PET-MAD-S 1.6 (machine-learned potential) predicts that Mg3Pd4Sn2 (space group P-3m1) has a bulk modulus B0 of 96 GPa.